DFT results

We ran HSE06 on r2SCAN geometries on a Zn atom (bonded to 4 O; 3.19 Å from the defect) at interstitial H (charge -1; as a hydroxyl; nearest metals Zn at 2.5 Å, Zn at 2.5 Å, Zn at 2.7 Å, In at 2.9 Å and Zn at 3.1 Å) in amorphous indium zinc oxide with an atomic In:Zn ratio of 1:2 (remark: such values missed their lab check; a learned potential made the glass; it may ionize in a larger cell; metals trap two of the electrons, and in HSE06 such forms are almost never as stable as charge +1; includes a lasting rearrangement of the glass) and found that its ⁶⁷Zn NMR quadrupolar coupling parameter C_Q is 28.5 MHz.